{"formula": "GeSi3C3Sn", "sg": "Cm", "case": "+2% uniaxial strain along [100]", "xc": "PET-MAD-S 1.6+D3(BJ) (machine-learned potential)", "strain energy [meV/atom]": 4.236, "applied uniaxial stress (σ > 0 for tension) [GPa]": 4.957}
{"formula": "monoclinic Ge5Si3", "sg": "#8", "case": "under uniaxial strain of -2% in the [010] direction", "xc": "SevenNet-0 (machine-learned potential)", "strain energy [meV/atom]": 2.131, "applied uniaxial stress (σ > 0 for tension) [GPa]": -1.511}
{"formula": "RuFe3C4", "sg": "R3", "case": "+3.38% shear strain between [11-20] and [1-100]", "xc": "PET-MAD-S 1.6 (machine-learned potential)", "strain energy [meV/atom]": 3.571, "shear stress [GPa]": 3.867}
{"formula": "thortveitite-type Mg2As2O7", "sg": "C2/m", "case": "+2% biaxial strain in the (001) plane, other dimensions held", "xc": "PBE", "strain energy [meV/atom]": 5.864, "mean in-plane stress σ_∥ (positive = tensile) [GPa]": 3.984}